bare W(110), reaction [C8H20NSi]* + HfCl4 → Cl* + [C8H20NSi]HfCl3* at a full inhibitor layer of butyl(dimethylamino)dimethylsilane (bound by SiMe2(nBu)(NMe2) → SiC8H20N* + ½ H2; 2.0 per nm²), 1.48 nm² cell
functional: r2SCAN+rVV10
remark: not checked against measurements; from a constrained structure, not a true saddle
transition-state energy relative to the separated reactants: 0.61 eV
barrier height measured from the adsorbed state: 1.03 eV

cubic Ge (#227), tensile axis ∥ [110], all other σij = 0
functional: DFT-r2SCAN
remark: not checked against measurements
engineering strain at the peak of the tensile stress–strain curve: 25 %

SiH2Cl2(ads) on Mo3Si(110) with Si termination
functional: optB88-vdW//rev-vdW-DF2
remark: the same calculation in rev-vdW-DF2 missed its lab check on binding energies; some starts fell apart, so it may be short-lived
free energy of adsorption with harmonic vibrational contributions at 200 °C and 10 Pa: -0.17 eV
free energy of adsorption with harmonic vibrational contributions at 300 °C and 10 Pa: 0.09 eV
free energy of adsorption with harmonic vibrational contributions at 400 °C and 10 Pa: 0.35 eV

neutral In atom interacting with a neutral La atom in vacuum, In → La (at rest), vs. E_lab, classical scattering on the repulsive part of V(r), lowest state found
functional: scalar-relativistic r2SCAN
remark: not checked against measurements
Sn at 183 eV: 530 eV Å²
Sn at 548 eV: 996 eV Å²
Sn at 1827 eV: 1880 eV Å²
Sn at 5480 eV: 3040 eV Å²

an intermediate of the gas-phase ligand exchange Ir(CH2CHCH2)(CO)3 + Si2H6 → IrH(CO)3 + CH2CHCH2SiH2SiH3, singlet, whose only reacting bonds are the old Ir-C and the new Ir-H
functional: PW6B95-D3(BJ)//ωB97X-D3(BJ)
remark: not checked against measurements
relative enthalpy ΔH at 298 K (isolated reactants taken as zero): -36.8 kJ mol⁻¹

amorphous InGaZnO4 with a surface OH concentration of 6.9 per nm², reaction O-Ti(OiPr)3* + H2O → O-Ti(OH)(OiPr)2* + iPrOH (co-reactant's ligand exchange; following O-H* + Ti(OiPr)4 → O-Ti(OiPr)3* + iPrOH; the grafted Ti is bonded to one O and one OH of the surface), surface supercell of 1.16 nm²
functional: HSE06-D3(BJ)//r2SCAN+rVV10
remark: not checked against measurements; one patch of a glass that a learned potential made
reactant adsorption energy (negative if bound): -0.96 eV
reaction energy from separated reactants to separated products: 0.10 eV
reaction energy ΔE, separated reactants → separated products, at the most favorable site found: 0.06 eV
energy of the adsorbed products relative to the separated reactants, before desorption: -0.50 eV
energy of desorption of the gaseous product: 0.60 eV

F on O's site in amorphous In-Ga-Zn oxide (In:Ga:Zn = 1:1:2), at an O site originally bonded to Ga at 1.83 Å, Zn at 1.95 Å, Zn at 1.97 Å, Zn at 2.05 Å
functional: DD-PBE0
remark: a learned potential made the glass; not checked against measurements; one site in one model
(+1/-1) defect level below the bottom of the conduction band: -0.28 eV

aqueous cleavage of the Si-O bond of Si(OH)2-O in the ring Si(OH)2O(SiH2O) (a cluster model of strained SiO2) by water, +3 explicit H2O, pure H2O, associative
functional: PBE0-D3(BJ)/SMD//B3LYP-D4
remark: this method missed its lab check
ΔG(separated reactants → reactant complex) at 25 °C: 2.5 kJ mol⁻¹
first transition-state free energy referenced to the reactants at infinite separation (silicon–oxygen bond formation, 25 °C): 21.6 kJ mol⁻¹
ΔG(INT1, adduct) at 25 °C relative to separated reactants: 2.6 kJ mol⁻¹
relative free energy at 25 °C of the adduct formed as the second intermediate, with the sum of the isolated reactants set to zero: 14.4 kJ mol⁻¹
ΔG(TS3, Si–O cleavage) vs. separated reactants at 25 °C: 26.9 kJ mol⁻¹
Gibbs energy ΔG of the post-reactive complex relative to the reactants at infinite separation (25 °C): -88.6 kJ mol⁻¹

AlN (P63mc), recoiling N atom, wurtzite structure, bonded to 4 Al, 192-atom cell at 0 K, kicked about 3° off [000-1], 3° from pointing at a bonded neighbour, on a line that passes 0.1 Å from the Al atom 1.9 Å ahead, one trajectory after a recoil of 117 eV
functional: HSE06 on r2SCAN geometries
remark: not checked against measurements
stored energy of the relaxed damage: 11.88 eV

the reactant complex of the gas-phase protolysis SiH2Cl2 + HN(CH3)2 → SiH2ClN(CH3)2 + HCl, singlet
functional: r2SCAN-D4//ωB97X-D3(BJ)
remark: not checked against measurements
relative enthalpy ΔH at 298 K (isolated reactants taken as zero): -36.7 kJ mol⁻¹

amorphous HfO2 with 6.7 F per nm², reaction Hf* + 4 F* + HI(g) → Hf vacancy + HfF3I(g) + HF(g) at a top Hf atom (originally bonded to 5 F and 1 O), 1.19 nm² cell
functional: ωB97M-V//r2SCAN+rVV10
remark: r2SCAN+rVV10 missed its lab check on which materials etch; one patch of a glass that a learned potential made; the surface is metastable, as it has a lower form
ΔE_overall per atom removed: 4.81 eV

free-standing pristine monolayer h-BN, at 4% biaxial tension
functional: r2SCAN+rVV10
ε_HOMO relative to E_vac: -6.19 eV
LUMO level (vacuum level = 0): -1.14 eV

gaseous NHMe, name: methylaminyl radical
functional: ωB97M-V//ωB97X-D3(BJ)
remark: spin-contaminated
E(cation, rearranged minimum) − E(cation, neutral geometry): -4.62 eV

CNH2* → CNH* + H* on the N-terminated ε-TaN(10-11) surface
functional: r2SCAN+rVV10//rev-vdW-DF2
remark: not checked against measurements
energy of reaction with all species adsorbed separately: -0.90 eV

SiF4/m-ZrO2(-111) (clean surface), not dissociated, surface concentration 0.75E14 cm-2
functional: r2SCAN+rVV10
remark: at best metastable, as a reacted form is lower in r2SCAN+rVV10
E_def(surface): 1.30 eV
distortion energy of the adsorbate, E_dist,ads: 3.80 eV
interaction energy of the deformed adsorbate and surface: -7.10 eV
nonlocal dispersion contribution to the adsorption energy: -0.34 eV
ΔZPE_ads: 0.03 eV
highest harmonic wavenumber of the adsorbate: 995 1/cm

*CH3CH → *CH3 + *CH on the Al-terminated (110) facet of Al3Ti
functional: harmonic transition-state theory on RPBE//rev-vdW-DF2
log10 of the rate constant of the forward reaction in s⁻¹ at 200 °C: -1.1
log10 of the rate constant of the forward reaction in s⁻¹ at 300 °C: 1.4
log10 of the rate constant of the forward reaction in s⁻¹ at 400 °C: 3.2
log10(k_rev/s⁻¹) at 300 °C, per site at unit coverages: 1.2

perovskite (CaTiO3)_8 containing 6 Ca-site La and 6 Ti-site Al, one quasi-random cell, stress-free, space group Amm2, pseudocubic axes a ≤ b ≤ c
functional: DFT (LDA)
remark: not checked against measurements
lattice parameter along the a axis: 3.749 Å
unit-cell edge length b: 3.766 Å
c: 3.766 Å
V_cell/Z: 53.19 Å³
average bond angle at anions shared by neighboring octahedra: 165.9 deg
greatest deviation of any interaxial angle from 90°: 0.1 deg

gaseous SiH3(NC4H8), name: (pyrrolidino)silane
functional: binary-encounter-Bethe (BEB) theory on Hartree-Fock orbitals with an ωB97M-V threshold
remark: not checked against measurements
total electron impact ionisation cross-section at 10 eV: 0.279 Å²
total electron impact ionisation cross-section at 12 eV: 0.623 Å²
total electron impact ionisation cross-section at 15 eV: 2.04 Å²
total electron impact ionisation cross-section at 20 eV: 5.50 Å²
total electron impact ionisation cross-section at 30 eV: 10.8 Å²
total electron impact ionisation cross-section at 50 eV: 15.2 Å²

product complex of the gas-phase protolysis Ni(acac)2 + HCl → Ni(acac)Cl + Hacac, triplet; Hacac: acetylacetone (enol), acac: acetylacetonate
functional: ωB97X-D3(BJ)
H–O separation for the bond created by the reaction: 1.00 Å
H-O Mayer bond order (bond formed by the reaction): 0.89

PtTe2 (P-3m1), r2SCAN structure
functional: HSE06 + Boltzmann transport with a constant relaxation time
remark: the same calculation in r2SCAN missed its lab check on Hall coefficients for a constant mean free path; without dispersion, so weakly bound layers or chains may lie too far apart
ordinary RH at 295 K (H ∥ a, low-field limit, negative if electron-like): -7.20 ×10⁻¹⁰ m³/C
295 K low-field ordinary Hall coefficient (B along c, electrons negative, holes positive): -7.93 ×10⁻¹⁰ m³/C
direction-averaged ordinary low-field Hall coefficient RH at 295 K (negative for electrons): -7.44 ×10⁻¹⁰ m³/C

the aqueous equilibrium [Zn(NH3)(H2O)5]²⁺ ⇌ [Zn(NH3)(OH)(H2O)3]⁺ + H2O + H⁺
functional: r2SCAN-D4/SMD//B3LYP-D4 with no outer waters and a literature proton hydration energy
remark: the same calculation in ωB97M-V/SMD missed its lab check; the method's mean absolute error on like measurements is 4.0 log units
pK_a at 25 °C: 8.4

amorphous form of AlF3, reaction Al* + F* + HCl(g) → AlCl* + HF(g) at a top Al atom (originally bonded to 5 F), cell area 1.39 nm²
functional: RPBE//r2SCAN+rVV10
remark: not checked against measurements; one site of one small amorphous model
reaction energy of the ligand's uptake: 0.33 eV

gas-phase dissociative ionization e⁻ + Mo(tBu)Cl5 → Mo(tBu)Cl4⁺ (as loosely held pieces) + Cl + 2 e⁻
functional: PBE0-D3(BJ)//ωB97X-D3(BJ)
remark: not checked against measurements; the neutral has a lower form
0 K thermochemical limit for the reaction: 8.31 eV

reaction cyclo[C(CH2CH3)CH2CHCHCHCH]* → PhEt* + H* on Ru(0001), PhEt: ethylbenzene
functional: optB88-vdW//rev-vdW-DF2
remark: not checked against measurements
energy of reaction with all species adsorbed separately: -0.59 eV

amorphous mixed oxide of indium, gallium and zinc in the atomic proportions 2:1:2, O atom (bonded to 1 In and 3 Zn; 3.65 Å from the defect) at an O vacancy (charge +2; the missing O was bonded to 2 In and 2 Zn; nearest metals In at 2.4 Å, Zn at 2.7 Å, In at 2.8 Å, Zn at 3.2 Å and In at 3.6 Å)
functional: HSE06 on r2SCAN geometries
remark: such values missed their lab check; a learned potential made the glass; includes a lasting rearrangement of the glass
¹⁷O quadrupolar coupling constant C_Q: 2.94 MHz

isomerization of the cyclic adsorbate cyclo[C(O)CCHCHCCHCHCH2]* to ring-opened CCHCHCCHCHCH2CO* on Rh(211)
functional: harmonic transition-state theory on r2SCAN+rVV10//rev-vdW-DF2
remark: the same calculation in rev-vdW-DF2 missed its lab check on barriers; the slab's lower magnetic state isn't used
log10 of the rate constant of the forward reaction in s⁻¹ at 200 °C: 10.0
log10 of the rate constant of the forward reaction in s⁻¹ at 300 °C: 10.5
log10 of the rate constant of the forward reaction in s⁻¹ at 400 °C: 10.9
log₁₀ of the backward rate constant kb (s⁻¹) at 300 °C: 0.1

Pb-substituted polar orthorhombic ZrO2 with Pb on 6.25% of cation sites and 3.12% of the O sites vacant to compensate it, zero stress, single Zr30Pb2O62 SQS, lowest-energy unconstrained switching path found, 32 f.u. reversed
functional: DFT-r2SCAN
remark: not checked against measurements
activation barrier for ferroelectric switching: 32.8 meV per formula unit

OSG (SiCOH) with a Si-CH2-Si to Si-O-Si ratio of 1:3 (Si32C16O48H32 cell), reaction Si-C + H2 → Si-H + H-C of one molecule with one Si-C bond, a single typical 1.87 Å bond between the attacked Si (bound to 1 O, 3 C) and the leaving C (bound to 2 H, 2 Si, angles to the bond 109°, 110°, 116°)
functional: r2SCAN on r2SCAN+rVV10 geometries
remark: the same calculation in r2SCAN+rVV10 missed its lab check on reaction energies; the glass is a bond-switching model
overall reaction energy from the free gas molecule and guest-free glass to the product (negative if downhill): 0.45 eV

Zn(Me-amd) adsorbed on Co(0001), Me-amd: N,N'-dimethylacetamidinate
functional: rev-vdW-DF2
remark: this method missed its lab check; some starts fell apart, so it may be short-lived
E_f (vs. Zn(s), CH4(g), NH3(g), H2(g)): 3.33 eV

the aqueous cleavage of the Si-O bond of Si(CH3)-O at a corner of the cage Si4O6, whose other corners bear H (a cluster model of a low-k organosilicate) by HF, 3 further explicit waters, etchant at 1 mol/L, associative path
functional: r2SCAN-D4/SMD//B3LYP-D4
remark: this method missed its lab check; in ωB97M-V/SMD it lies below a neighboring minimum, so is no barrier from that side
Gibbs energy change from the separated reactants to transition state 2 (Si–O bond scission accompanied by 2 hydrogen transfers) at 25 °C: 39.1 kJ mol⁻¹

gas-phase ion-pair formation e⁻ + SbMe → Sb⁺ + CH3⁻ + e⁻
functional: CCSD(T)//ωB97X-D3(BJ)
remark: not checked against measurements; an atom's spin-orbit lowering may be too small
0 K thermochemical limit for the reaction: 10.63 eV

reaction Ti(N(CH3)2)2Cl2* + SiH3* → Ti(N(CH3)2)2Cl* + SiH3Cl* on Si-terminated C54-TiSi2(111)
functional: rev-vdW-DF2
remark: this method puts whole depositions too far uphill; a pose with a barely broken bond is lower
energy of reaction with all species adsorbed separately: 0.85 eV